Calculated properties

compound & space group & method & result \\
\hline
RhNbTa$_{2}$ & Ama2 & DFT-r2SCAN & average net Bader charge per Ta atom 0.58 e; average net Bader charge per Nb atom 0.66 e; average net Bader charge per Rh atom -1.82 e \\
Mn$_{2}$NbZr & P4/mmm & DFT-r2SCAN & average net Bader charge per Zr atom 0.94 e; average net Bader charge per Nb atom 0.36 e; average net Bader charge per Mn atom -0.65 e \\
zinc selenite & C2/m & r2SCAN+rVV10 & average net Bader charge per Zn atom 1.43 e; average net Bader charge per Se atom 2.06 e; average net Bader charge per O atom -1.16 e \\
Ra2YbSnO6 & Fm-3m & DFT-r2SCAN & average net Bader charge per Ra atom 1.62 e; average net Bader charge per Yb atom 2.21 e; average net Bader charge per Sn atom 2.53 e; average net Bader charge per O atom -1.33 e \\
MgSr & Cmcm & DFT-r2SCAN & average net Bader charge per Sr atom 1.15 e; average net Bader charge per Mg atom -1.15 e \\
C16H28Cl6MnN4 & P-1 & r2SCAN+rVV10 & average net Bader charge per N atom -1.12 e; average net Bader charge per H atom 0.25 e; average net Bader charge per Mn atom 1.43 e; average net Bader charge per C atom 0.04 e; average net Bader charge per Cl atom -0.77 e \\
Lu4N2S3 & C2/m & DFT-r2SCAN & average net Bader charge per Lu atom 1.97 e; average net Bader charge per N atom -1.83 e; average net Bader charge per S atom -1.41 e \\
Sn$_{5}$Pt$_{2}$Ca$_{5}$ & C2/m & DFT-r2SCAN & average net Bader charge per Ca atom 1.36 e; average net Bader charge per Pt atom -1.54 e; average net Bader charge per Sn atom -0.74 e \\
Ti8C3ON4 & R-3m & DFT-r2SCAN & average net Bader charge per Ti atom 1.81 e; average net Bader charge per C atom -1.95 e; average net Bader charge per O atom -1.44 e; average net Bader charge per N atom -1.81 e \\
beta-magnesium silver antimonide & P4/nmm & DFT-r2SCAN & average net Bader charge per Mg atom 1.60 e; average net Bader charge per Ag atom -0.34 e; average net Bader charge per Sb atom -1.26 e \\
InScY$_{2}$C & P4/mmm & DFT-r2SCAN & average net Bader charge per Y atom 1.61 e; average net Bader charge per Sc atom 1.52 e; average net Bader charge per In atom -2.35 e; average net Bader charge per C atom -2.40 e \\
Sn$_{3}$La$_{10}$As$_{3}$ & P-62m & DFT-r2SCAN & average net Bader charge per La atom 1.13 e; average net Bader charge per Sn atom -1.87 e; average net Bader charge per As atom -1.76 e \\
SrCoPuO5 & C2/c & r2SCAN+U & average net Bader charge per Sr atom 1.66 e; average net Bader charge per Co atom 1.39 e; average net Bader charge per Pu atom 2.68 e; average net Bader charge per O atom -1.15 e \\
Nb$_{2}$AgF$_{12}$ & P-1 & r2SCAN+rVV10 & average net Bader charge per Ag atom 1.37 e; average net Bader charge per Nb atom 3.15 e; average net Bader charge per F atom -0.64 e \\
nickel monoaluminide & C2/m & DFT-r2SCAN & average net Bader charge per Ni atom -1.83 e; average net Bader charge per Al atom 1.83 e \\
PuBiYO$_{2}$ & I4mm & DFT-r2SCAN & average net Bader charge per Y atom 2.07 e; average net Bader charge per Bi atom -1.22 e; average net Bader charge per Pu atom 1.90 e; average net Bader charge per O atom -1.38 e \\